First-principles data

Task: estimate the DFT-PBEsol result for W substituting for As in Ag3AsO4 (P-43n) (1 in 4).
Answer: density of states within about 0.4 eV of the Fermi level 0.053 states/eV per atom

Task: estimate the hybrid DFT (HSE06) result for RbIrTe2 (R-3m) (remark: doubtful: it includes the strain energy of another functional's geometry).
Answer: energy of formation -0.69 eV/atom

Q: What does DFT-PBEsol give for a neutral Nb-on-Al antisite (next to 8 Al, 2 Mo and 2 Ta) in TaNbMoAl9 (Cm) (36-atom cell, from the pure elements)?
A: The defect formation energy is 0.69 eV.

Q: What does r2SCAN-L give for orthorhombic Ti2NbMo3 (Amm2)?
A: The density of states within about 0.2 eV of the Fermi level is 0.896 states/eV per atom.

Q: What does SCAN+rVV10 give for the (11-20) surface of CaRu2O6 (P-31m) (5.2 Å film) (remark: doubtful: it includes the strain energy of another functional's geometry)?
A: The surface energy is 0.88 J/m2.

Q: What does HSE06+D3(BJ) give for a sheet of ZrSeTe (P21/m) (1 layer)?
A: The theoretical smallest direct gap is 0.559 eV.

Q: What does DFT (r2SCAN) give for monoclinic Li2Ta3N5 (110) (C2/m) (7.7 Å thick)?
A: The electron affinity is 2.81 eV.

Q: What does DFT (LDA) give for the (110) surface of Zr2Pt2GaBi (I-42d) (6.7 Å film)?
A: The theoretical band gap is 0.00 eV.

Task: estimate the r2SCAN+SOC result for monoclinic Y3Cu4Si2 (110) (C2/m) (7.6 Å thick).
Answer: work function 3.92 eV

Q: What does hybrid DFT (HSE06) give for monoclinic In5GaAs2Sb4 (100) (C2) (20.1 Å thick)?
A: The theoretical smallest direct gap is 0.558 eV.

Q: What does hybrid DFT (HSE06) give for a neutral gallium-on-indium antisite (GaIn) (next to 1 As and 3 N) in monoclinic InGaNAs (Cm) (simulation box of 32 atoms)?
A: The density of states within about 0.4 eV of the Fermi level is 0.080 states/eV per atom.

Task: estimate the DFT-PBEsol result for orthorhombic BaMg5Pt2 (010) (Immm) (12.2 Å thick).
Answer: surface energy 0.79 J/m2

Q: What does DFT (LDA) give for a neutral tellurium-on-selenium antisite (TeSe) in tetragonal Pb2SeTe (P4/nmm) (vs. pure elements, 32 atoms/cell)?
A: The defect formation energy is 0.25 eV.

Q: What does DFT (r2SCAN) give for the (100) surface of UO3 (P212121) (10.4 Å film)?
A: The surface energy is 0.74 J/m2.

Task: estimate the PET-OMat-S (machine-learned potential) result for a neutral gallium monovacancy (VGa) (site 2 of 8) in triclinic Ga8Se3S5 (P1) (vs. pure elements, 32 atoms/cell) (remark: doubtful: it includes the strain energy of another functional's geometry).
Answer: defect formation energy 1.85 eV

Q: What does HISS give for a film with its surfaces parallel to the (110) planes of Mn4FePtNi4 (ca. 9 Å thick, in the ordered crystal's own setting, outermost Mn sites occupied by Pd)?
A: The density of states within about 0.2 eV of the Fermi level is 0.180 states/eV per atom and the largest spin moment on one atom is 4.262 μB.

Q: What does hybrid DFT (HSE06) give for trigonal Ru3Ir2Ni (11-20) (P3m1) (6.7 Å thick)?
A: The work function is 4.62 eV.

Q: What does r2SCAN+rVV10 give for monoclinic SrTcO3 (001) (C2/m) (8.2 Å thick)?
A: The electron affinity is 3.84 eV.

Task: estimate the HISS+SOC result for wolframite-type gallium niobate (001) (9.9 Å thick).
Answer: theoretical band gap 5.03 eV

Task: estimate the hybrid DFT (HSE06) result for monoclinic Pd4AuSn (100) (C2/m) (12.5 Å thick) (remark: doubtful: it includes the strain energy of another functional's geometry).
Answer: surface energy 1.30 J/m2

Q: What does DFT-PBEsol give for carbon on the oxygen site (CO) (next to 3 Al) in orthorhombic magnesium aluminate (MgAl2O4) (Cmcm) (1/24 substitution)?
A: The net spin moment of the cell is 2 μB and the largest spin moment on one atom is 0.996 μB.

Task: estimate the DFT-PBEsol result for sulfur on the oxygen site (SO) (site 3 of 3) in orthorhombic Ba4AgAuO6 (Cmcm) (1/12 substitution).
Answer: substitution energy 1.42 eV

Task: estimate the DFT-PBEsol result for tetragonal TaSi2C3 (100) (I-4m2) (6.3 Å thick).
Answer: electron affinity 4.27 eV

Task: estimate the MACE-MPA-0 (machine-learned potential) result for Li2TiTeO6 (R3).
Answer: shear modulus (Hill average) 27.36 GPa, Young's modulus (Hill average) 72.97 GPa, elastic constant C11 204.4 GPa, elastic constant C12 82.34 GPa, elastic constant C13 13.93 GPa and elastic constant C33 99.19 GPa

Q: What does r2SCAN+rVV10 give for the neutral nickel self-interstitial (Ni(i)) in rhombohedral Ba4NiO6 (R-3c) (simulation box of 44 atoms)?
A: The net spin moment of the cell is 4 μB and the largest spin moment on one atom is 1.367 μB.

Q: What does PET-MAD-S 1.6 (machine-learned potential) give for zinc on the aluminum site (ZnAl) (next to 4 N) in hexagonal Al3N2As (P63mc) (1/24 substitution)?
A: The substitution energy is 1.01 eV.

Task: estimate the DFT-PBEsol result for monoclinic Sr2CuGe2 (010) (C2/m) (8.7 Å thick).
Answer: surface energy 0.90 J/m2

Q: What does DFT (r2SCAN) give for a film with its surfaces parallel to the (001) planes of silver ferrite (AgFeO2) (ca. 10 Å thick, in the ordered crystal's own setting, outermost Ag sites occupied by Na)?
A: The net moment is 1.17 μB/atom.

Task: estimate the hybrid DFT (HSE06) result for tetragonal Hf3MoRu2 (110) (P4/mmm) (6.8 Å thick).
Answer: density of states within about 0.2 eV of the Fermi level 0.658 states/eV per atom

Task: estimate the WC result for monoclinic Sr4Al2Ge2BiAs (Pm).
Answer: density of states within about 0.4 eV of the Fermi level 0.229 states/eV per atom

Task: estimate the DFT-PBEsol result for a neutral silicon monovacancy (VSi) in monoclinic MgZrSi2O7 (C2) (vs. pure elements, 33 atoms/cell).
Answer: defect formation energy 15.37 eV

Q: What does DFT-PBEsol give for cadmium on the magnesium site (CdMg) in tetragonal Mg2Rh5ZnB2 (P4/mbm) (1/8 substitution)?
A: The substitution energy is 1.03 eV.